Computed values

S in P21/c, No. 14, (010) in-plane biaxial strain of -1%
functional: r2SCAN+D3(BJ)
longest center-to-vertex distance in the S coordination polyhedron: 2.197 Å

C18Br6 in Fdd2, No. 43
functional: GW (G0W0 from PBEsol)
computed band gap: 2.63 eV